CH$_{2}$ICH on Ru(0001) / rev-vdW-DF2 (remark: some starts fell apart, so it may be short-lived) / sum of net atomic Bader charges over the adsorbate -0.33 e / work function change upon adsorption at one adsorbate per 1.02 nm² -0.83 eV / highest-frequency harmonic mode of the adsorbate 3012 cm-1
pyridine adsorbed on Si(100)-(2×1), with one H on each dimer atom, coverage 0.85 per nm², intact / r²SCAN+rVV10 / adsorbate charge state from Bader charge analysis (net charge, electron gain negative) 0.01 e / vacuum level shift ΔE$_{vac}$ due to adsorption -0.80 eV
N$_{2}$O adsorbate on the (0001) surface of α-quartz SiO$_{2}$ with a geminal silanol coverage of 9.7 per nm², coverage 0.70 per nm², intact / r²SCAN+rVV10 / adsorbate charge state from Bader charge analysis (net charge, electron gain negative) -0.01 e / vacuum level shift ΔE$_{vac}$ due to adsorption -0.01 eV
Rh(CH3C(O)CHC(CH2)O)(C2H4)2 adsorbed on Rh(111) precovered with 15.9 Si per nm², 1.57 nm² cell / rev-vdW-DF2 / sum of net atomic Bader charges over the adsorbate -3.52 e / work function change upon adsorption, ΔΦ -1.19 eV / highest-frequency harmonic mode of the adsorbate 3128 cm-1
CH$_{3}$N on Mo(321) / rev-vdW-DF2 / sum of net atomic Bader charges over the adsorbate -0.90 e / work function change upon adsorption at one adsorbate per 1.11 nm² -0.25 eV / highest-frequency harmonic mode of the adsorbate 2963 cm-1
CHCNCH adsorbed on Al/Co-terminated CoAl(110) / rev-vdW-DF2 / sum of net atomic Bader charges over the adsorbate -1.64 e / work function change upon adsorption at one adsorbate per 0.91 nm² -0.16 eV / highest-frequency harmonic mode of the adsorbate 3005 cm-1
SiF$_{4}$ adsorbed on the clean Cu(111) surface, coverage 1.14 per nm², intact / r²SCAN+rVV10 / adsorbate charge state from Bader charge analysis (net charge, electron gain negative) -0.07 e / adsorption-induced work function change -0.13 eV
cyclo[C(CH2)CCCHCH] adsorbed on Sc/Si-terminated ScSi(010) (axes c < a < b) / rev-vdW-DF2 / sum of net atomic Bader charges over the adsorbate -2.56 e / work function change upon adsorption at one adsorbate per 1.16 nm² 0.38 eV / highest-frequency harmonic mode of the adsorbate 3101 cm-1
InMe3 adsorbed on hydroxylated bixbyite Y2O3(111), with 3.1 bridging OH per nm², coverage 0.52 per nm², intact / r²SCAN+rVV10 / adsorbate charge state from Bader charge analysis (net charge, electron gain negative) -0.14 e / vacuum level shift ΔE$_{vac}$ due to adsorption 0.36 eV
CO on the clean TiN(111) surface, Ti-terminated, coverage 1.08 per nm², intact / r²SCAN+rVV10 (remark: the slab's magnetism is unchecked; the slab's magnetism is probably much exaggerated) / adsorbate charge state from Bader charge analysis (net charge, electron gain negative) -1.70 e / adsorption-induced work function change 0.05 eV / adsorbate magnetic moment, Hirshfeld spin analysis, magnitude 0.01 μ_B